Compound & Space group & Case & Method & Remark & Highest Γ-point phonon frequency [cm⁻¹] \\
\hline
Ru$_{2}$ZrN & Cmmm & - & GGA-PBEsol & without LO-TO splitting & 535 \\
TiCu2Si & F-43m & - & SevenNet-0 (machine-learned potential) & without LO-TO splitting & 239 \\
GeSn$_{4}$C & Cm & P = 1.5 GPa & HSE06 hybrid DFT & without LO-TO splitting & 629 \\
RuPt & P4/mmm & - & AM05 & without LO-TO splitting & 213 \\
ZrSn2S4Se2 & Cm & +0.75% biaxial strain in the (010) plane & r²SCAN+D3(BJ) & without LO-TO splitting & 326 \\
BaAgGa & P4/nmm & - & HSE06 hybrid DFT & without LO-TO splitting & 140 \\
TiSnS$_{4}$ & P3m1 & biaxially strained by -3% in the (0001) plane & rVV10 & without LO-TO splitting & 372 \\
Cu$_{2}$CdSiS$_{2}$Te$_{2}$ & C2 & ε = +2% along [001], all other strain components zero & GGA-PBEsol & without LO-TO splitting & 446 \\